DFT results

When a complex of boron incorporated on the magnesium sublattice and hydrogen in an interstitial position in rock-salt magnesium monoxide (charge +1, spin 1/2, about Cs symmetry, nucleus: O with 5 Mg at 1.99 to 2.07 Å, 2.79 Å from the atom with the most spin, mean of 2 alike) is calculated with HSE06 (remark: this charge is never the stable one), the p-orbital spin population in the atom's PAW sphere is 0.019 electrons.
We ran HSE06 on a complex of beryllium incorporated on the boron sublattice and beryllium incorporated on the boron sublattice in hexagonal boron nitride (at the measured lattice, charge +1, spin 3/2, about C1 symmetry, nucleus: N with 2 B at 1.42 to 1.44 Å and 1 Be at 1.57 Å, 2.75 Å from the atom with the most spin) and found that its p-orbital spin population in the atom's PAW sphere is 0.234 electrons.